Calculated properties

DFT (r2SCAN) gives SrCuZn2 (space group R3m) an unscreened free-carrier plasma energy ħω_p of 5.94 eV, a smallest eigenvalue of the unscreened plasma frequency tensor of 3.41 eV, a ħω of the lowest plasmon of 3.12 eV, a spectral width of the transmission window above the plasmon of 0.00 eV, a Q_LSP (−ε′/ε″) at 633 nm of 0.98 and a solar absorptivity of the opaque material of 30 %. DFT (r2SCAN) predicts that Ca2Cu3AgAs4 (space group P-4m2) has an unscreened free-carrier plasma energy ħω_p of 4.25 eV, a smallest eigenvalue of the unscreened plasma frequency tensor of 2.29 eV, a ħω of the lowest plasmon of 14.80 eV, a solar absorptivity of the opaque material of 49 %, a T_vis of a 10 nm film of 35 % and a hyperbolic window width of 0.74 eV. DFT (r2SCAN) gives Ni3Ga2 (space group R-3m) an unscreened free-carrier plasma energy ħω_p of 5.01 eV, a smallest eigenvalue of the unscreened plasma frequency tensor of 4.03 eV, a ħω of the lowest plasmon of 15.87 eV, a Q_LSP (−ε′/ε″) at 633 nm of 0.35, a solar absorptivity of the opaque material of 42 % and a T_vis of a 10 nm film of 41 %. DFT (r2SCAN) gives Y2Ir5B2 (space group R-3m) an unscreened free-carrier plasma energy ħω_p of 2.20 eV, a smallest eigenvalue of the unscreened plasma frequency tensor of 1.91 eV, a ħω of the lowest plasmon of 16.20 eV, a solar absorptivity of the opaque material of 40 %, a T_vis of a 10 nm film of 18 % and a hyperbolic window width of 0.00 eV. DFT (r2SCAN) gives Ca2IrC (space group P4/mmm) an unscreened free-carrier plasma energy ħω_p of 4.17 eV, a smallest eigenvalue of the unscreened plasma frequency tensor of 2.07 eV, a ħω of the lowest plasmon of 13.53 eV, a solar absorptivity of the opaque material of 58 %, a T_vis of a 10 nm film of 57 % and a hyperbolic window width of 0.00 eV. DFT (r2SCAN) gives MgAgAu4Al2 (space group R-3m) an unscreened free-carrier plasma energy ħω_p of 8.09 eV, a smallest eigenvalue of the unscreened plasma frequency tensor of 7.86 eV, a ħω of the lowest plasmon of 14.63 eV, a Q_LSP (−ε′/ε″) at 633 nm of 0.65, a solar absorptivity of the opaque material of 22 % and a T_vis of a 10 nm film of 18 %. DFT (r2SCAN) predicts that Hf6PtSn2 (space group P-62m) has an unscreened free-carrier plasma energy ħω_p of 4.10 eV, a smallest eigenvalue of the unscreened plasma frequency tensor of 2.02 eV, a ħω of the lowest plasmon of 16.06 eV, a solar absorptivity of the opaque material of 44 %, a T_vis of a 10 nm film of 25 % and a hyperbolic window width of 0.00 eV. DFT (r2SCAN) gives BaPd2Ga2Al (space group Cmcm) an unscreened free-carrier plasma energy ħω_p of 3.57 eV, a smallest eigenvalue of the unscreened plasma frequency tensor of 3.40 eV, a ħω of the lowest plasmon of 11.92 eV, a Q_LSP (−ε′/ε″) at 633 nm of 0.28, a solar absorptivity of the opaque material of 41 % and a T_vis of a 10 nm film of 32 %. DFT (r2SCAN) gives Mg2Hf3Zn2 (space group Cmmm) an unscreened free-carrier plasma energy ħω_p of 3.56 eV, a smallest eigenvalue of the unscreened plasma frequency tensor of 2.69 eV, a ħω of the lowest plasmon of 14.53 eV, a Q_LSP (−ε′/ε″) at 633 nm of 0.31, a solar absorptivity of the opaque material of 33 % and a T_vis of a 10 nm film of 16 %. DFT (r2SCAN) predicts that Ca5Bi (space group Cmmm) has an unscreened free-carrier plasma energy ħω_p of 2.71 eV, a smallest eigenvalue of the unscreened plasma frequency tensor of 2.35 eV, a ħω of the lowest plasmon of 10.19 eV, a Q_LSP (−ε′/ε″) at 633 nm of 0.25, a solar absorptivity of the opaque material of 49 % and a T_vis of a 10 nm film of 42 %. DFT (r2SCAN) predicts that Ba2Pd3CuGa4 (space group P-4m2) has an unscreened free-carrier plasma energy ħω_p of 4.54 eV, a smallest eigenvalue of the unscreened plasma frequency tensor of 3.26 eV, a ħω of the lowest plasmon of 11.22 eV, a Q_LSP (−ε′/ε″) at 633 nm of 0.73, a solar absorptivity of the opaque material of 32 % and a T_vis of a 10 nm film of 34 %. DFT (r2SCAN) gives CaRh6SiAs3 (space group P-6m2) an unscreened free-carrier plasma energy ħω_p of 3.22 eV, a smallest eigenvalue of the unscreened plasma frequency tensor of 2.97 eV, a ħω of the lowest plasmon of 19.86 eV, a solar absorptivity of the opaque material of 46 %, a T_vis of a 10 nm film of 22 % and a hyperbolic window width of 0.00 eV. r2SCAN+rVV10 gives Sr2IrSi (space group R3m) an unscreened free-carrier plasma energy ħω_p of 4.23 eV, a smallest eigenvalue of the unscreened plasma frequency tensor of 2.10 eV, a ħω of the lowest plasmon of 11.54 eV, a Q_LSP (−ε′/ε″) at 633 nm of 0.03, a solar absorptivity of the opaque material of 46 % and a T_vis of a 10 nm film of 41 %. r2SCAN+rVV10 predicts that CsCePdS3 (space group P2_1/m) has an unscreened free-carrier plasma energy ħω_p of 1.38 eV, a smallest eigenvalue of the unscreened plasma frequency tensor of 0.10 eV, a ħω of the lowest plasmon of 15.40 eV, an interband transition threshold of 0.35 eV, a solar absorptivity of the opaque material of 76 % and a T_vis of a 10 nm film of 63 %. DFT (r2SCAN) predicts that trinickel silicide (Ni3Si) (space group Pm-3m) has an unscreened free-carrier plasma energy ħω_p of 1.99 eV, a ħω of the lowest plasmon of 20.28 eV, a Q_LSP (−ε′/ε″) at 633 nm of 0.44, a solar absorptivity of the opaque material of 34 %, a T_vis of a 10 nm film of 17 % and a ⟨ε_2^inter⟩ (800–2500 nm) of 53. DFT (r2SCAN) predicts that Cu3Ag2Zn4 (space group C2/m) has an unscreened free-carrier plasma energy ħω_p of 9.16 eV, a smallest eigenvalue of the unscreened plasma frequency tensor of 8.79 eV, a ħω of the lowest plasmon of 10.08 eV, a Q_LSP (−ε′/ε″) at 633 nm of 2.2, a solar absorptivity of the opaque material of 18 % and a T_vis of a 10 nm film of 40 %. DFT (r2SCAN) gives Pt12AgGa3 (space group P4/mmm) an unscreened free-carrier plasma energy ħω_p of 4.24 eV, a smallest eigenvalue of the unscreened plasma frequency tensor of 3.46 eV, a ħω of the lowest plasmon of 21.68 eV, a Q_LSP (−ε′/ε″) at 633 nm of 0.09, a solar absorptivity of the opaque material of 36 % and a T_vis of a 10 nm film of 15 %. DFT (r2SCAN) gives Sr2CuZn6Al (space group R-3m) an unscreened free-carrier plasma energy ħω_p of 3.54 eV, a smallest eigenvalue of the unscreened plasma frequency tensor of 3.34 eV, a ħω of the lowest plasmon of 11.17 eV, a Q_LSP (−ε′/ε″) at 633 nm of 0.37, a solar absorptivity of the opaque material of 35 % and a T_vis of a 10 nm film of 21 %. DFT (r2SCAN) predicts that Y2PdCu3Ge4 (space group P-4m2) has an unscreened free-carrier plasma energy ħω_p of 4.83 eV, a smallest eigenvalue of the unscreened plasma frequency tensor of 4.28 eV, a ħω of the lowest plasmon of 15.40 eV, a Q_LSP (−ε′/ε″) at 633 nm of 0.19, a solar absorptivity of the opaque material of 38 % and a T_vis of a 10 nm film of 28 %. DFT (r2SCAN) predicts that Ir3Ga7 (space group Im-3m) has an unscreened free-carrier plasma energy ħω_p of 3.42 eV, a ħω of the lowest plasmon of 16.92 eV, a solar absorptivity of the opaque material of 46 %, a T_vis of a 10 nm film of 50 % and a ⟨ε_2^inter⟩ (800–2500 nm) of 39. DFT (r2SCAN) predicts that La2RhAuGa (space group P2_1/m) has an unscreened free-carrier plasma energy ħω_p of 2.97 eV, a smallest eigenvalue of the unscreened plasma frequency tensor of 2.46 eV, a ħω of the lowest plasmon of 12.48 eV, a Q_LSP (−ε′/ε″) at 633 nm of 0.03, a solar absorptivity of the opaque material of 43 % and a T_vis of a 10 nm film of 27 %. DFT (r2SCAN) predicts that Y3SnB (space group Pm-3m) has an unscreened free-carrier plasma energy ħω_p of 1.78 eV, a ħω of the lowest plasmon of 13.51 eV, a solar absorptivity of the opaque material of 54 %, a T_vis of a 10 nm film of 30 % and a ⟨ε_2^inter⟩ (800–2500 nm) of 18. DFT (r2SCAN) gives Sm3Ru (space group Pnma) an unscreened free-carrier plasma energy ħω_p of 1.90 eV, a smallest eigenvalue of the unscreened plasma frequency tensor of 1.76 eV, a ħω of the lowest plasmon of 12.39 eV, a solar absorptivity of the opaque material of 41 %, a T_vis of a 10 nm film of 19 % and a hyperbolic window width of 0.00 eV. DFT (r2SCAN) gives NiRh3 (space group Pmmm) an unscreened free-carrier plasma energy ħω_p of 6.72 eV, a smallest eigenvalue of the unscreened plasma frequency tensor of 6.12 eV, a ħω of the lowest plasmon of 9.03 eV, a Q_LSP (−ε′/ε″) at 633 nm of 1.1, a solar absorptivity of the opaque material of 19 % and a T_vis of a 10 nm film of 11 %.